{"formula": "LiAuC2", "sg": "P-6m2", "xc": "PET-OMAD-S (machine-learned potential)", "bulk modulus [GPa]": 56}
{"formula": "Zr3TiNb2Sb2", "sg": "I4mm", "xc": "DFT-PBEsol", "bulk modulus [GPa]": 131}
{"formula": "InAlTe3", "sg": "Cmc21", "xc": "rVV10", "bulk modulus [GPa]": 28}
{"formula": "Pd6Al", "sg": "R-3", "xc": "EAM (force field)", "bulk modulus [GPa]": 165}